Simulation summary

α-cristobalite SiO2(101) with 4.9 single silanols per nm², reaction O-SiCl3* + N2H4 → O-SiCl2(NHNH2)* + HCl (co-reactant's ligand exchange; following O-H* + SiCl4 → O-SiCl3* + HCl; the grafted Si is bonded to one O of the surface), 1.63 nm² cell by RPBE//r²SCAN+rVV10 (remark: r2SCAN+rVV10 missed its lab check on barriers; a lower path may exist) => ΔE‡ relative to the adsorbed reactants 0.86 eV, barrier height measured from the separated reactants 0.38 eV, transition-state energy relative to the adsorbed products 0.25 eV, effective barrier with desorption included (largest climb from any state to a later one along the reaction path) 0.86 eV